DFT (r2SCAN) run on Th3Au2Si4 in No. 12 finished: 450 nm reflectance = 45 %, 550 nm reflectance = 48 %, 633 nm reflectance = 54 %, 650 nm reflectance = 55 %
DFT (r2SCAN) run on Hf6MoPd in No. 139 finished: 450 nm reflectance = 54 %, 550 nm reflectance = 54 %, 633 nm reflectance = 54 %, 650 nm reflectance = 55 %
DFT (r2SCAN) run on Y4PTeS2 in No. 10 finished: 450 nm reflectance = 21 %, 550 nm reflectance = 22 %, 633 nm reflectance = 44 %, 650 nm reflectance = 48 %
DFT (r2SCAN) run on HfZrGe2 in Pmc21 finished: 450 nm reflectance = 45 %, 550 nm reflectance = 48 %, 633 nm reflectance = 51 %, 650 nm reflectance = 52 %
DFT (r2SCAN) run on Sc2Zn2Ge3 in No. 12 finished: 450 nm reflectance = 50 %, 550 nm reflectance = 49 %, 633 nm reflectance = 53 %, 650 nm reflectance = 53 %
DFT (r2SCAN) run on Ti3RuRh2 in No. 123 finished: 450 nm reflectance = 51 %, 550 nm reflectance = 48 %, 633 nm reflectance = 48 %, 650 nm reflectance = 48 %
DFT (r2SCAN) run on Sc4Zn3Ga in No. 166 finished: 450 nm reflectance = 48 %, 550 nm reflectance = 51 %, 633 nm reflectance = 53 %, 650 nm reflectance = 54 %
r2SCAN+rVV10 run on KCuSe3 in No. 15 finished: 450 nm reflectance = 27 %, 550 nm reflectance = 28 %, 633 nm reflectance = 34 %, 650 nm reflectance = 35 %
r2SCAN+rVV10 run on CaLa3As4 in No. 221 finished: 450 nm reflectance = 27 %, 550 nm reflectance = 26 %, 633 nm reflectance = 25 %, 650 nm reflectance = 26 %
DFT (r2SCAN) run on Ca2Rh5InAs2 in P4/mbm finished: 450 nm reflectance = 46 %, 550 nm reflectance = 54 %, 633 nm reflectance = 55 %, 650 nm reflectance = 55 %
r2SCAN+rVV10 run on La4BiTe2S in No. 10 finished: 450 nm reflectance = 29 %, 550 nm reflectance = 25 %, 633 nm reflectance = 22 %, 650 nm reflectance = 22 %
DFT (r2SCAN) run on CaZnGe in No. 62 finished: 450 nm reflectance = 58 %, 550 nm reflectance = 53 %, 633 nm reflectance = 50 %, 650 nm reflectance = 50 %